Calculated properties

Formula & Symmetry & Method & Remark & Most negative phonon frequency [1/cm] & Largest phonon frequency in the Brillouin zone [1/cm] & Highest long-wavelength LO phonon frequency ω$_{LO}$ [1/cm] \\
\hline
BiSbOS2 & P4/nmm & r2SCAN+rVV10 & has imaginary modes & -156 & 527 & 526 \\